AM05 predicts that SrMgAg2AlIn [C2/m] (remark: doubtful: it includes the strain energy of another functional's geometry) has a formation energy referenced to the P-3m1 phases of SrMgAg2In2 and SrMgAg2Al2 of -0.248 meV per atom.